First-principles data

At the PBE0-D3(BJ)//ωB97X-D3(BJ) level, the gas-phase ion-pair formation e⁻ + GeMe2(OMe) → GeMe2⁺ + OCH3⁻ + e⁻ (remark: not checked against measurements) shows a 0 K thermochemical limit for the reaction of 8.96 eV.